Computed values

formula & space group & case & theory & remark & result \\
\hline
C17H22B10 & P-1 & at 2 GPa & r²SCAN+D3(BJ) & - & longest H–neighbour distance in the first coordination sphere 1.183 Å; ΔV/V -10.62 % \\
KHgBr₃ & No. 221 & - & PET-OMAD-S (machine-learned potential) & without LO-TO splitting & top zone-centre optical mode 158 cm^-1 \\
SnAsSe & Pnna & - & r²SCAN+rVV10 & - & volume per atom 29.2 A^3/atom \\
Si2C3 & Imma & +2.4% biaxial strain in the (010) plane & r²SCAN+D3(BJ) & - & unit-cell parameter a 2.555 Å; cell length b 19.94 Å; lattice parameter c 4.471 Å; calculated density 2.688 g/cm^3; average nearest-neighbor distance 1.680 Å; shortest C–neighbor distance in the first coordination shell 1.481 Å \\
nitrogen (N) & No. 20 & - & HSE06+D3 & doubtful: two programs disagree under rev-vdW-DF2 & volume per atom 21.2 A^3/atom \\
Au₂HgSnS₂Te₂ & No. 42 & - & DFT (r2SCAN) & - & volume per atom 28.6 A^3/atom \\
La₆IrO₁₂ & No. 148 & - & hybrid DFT (HSE06) & - & largest single-site spin moment (m_max) 0.608 μB \\
SrCu₂BiF₈ & No. 2 & on the lattice of SrAg2BiF8 & DFT (r2SCAN) & - & net magnetic moment μ 0.08 μB per atom \\
Cu₂CdGeSe₂Te₂ & No. 42 & - & PET-MAD-S 1.6 (machine-learned potential) & - & polycrystalline shear modulus in the Voigt-Reuss-Hill approximation 20.37 GPa; Young's modulus (Voigt–Reuss–Hill average) 54.29 GPa; ν (Hill average) 0.333; isotropic aggregate VP 3.735 km/s; transverse acoustic velocity vT in polycrystalline form 1.870 km/s; Debye temperature (elastic) 211.2 K \\
Ru₃CoAgAl₄ & No. 42 & - & hybrid DFT (HSE06) & - & spin polarization around the Fermi energy -7.33 %; largest single-site spin moment (m_max) 2.348 μB \\
Mn₂NbVO₈ & No. 10 & - & DFT (PBEsol) & - & net magnetic moment μ 0.55 μB per atom \\
TaSn2PtS8 & P3m1 & on the lattice of TaSn2PtSe8 & hybrid DFT (HSE06) & - & DOS near EF (about ±0.4 eV) 0.157 states/eV per atom \\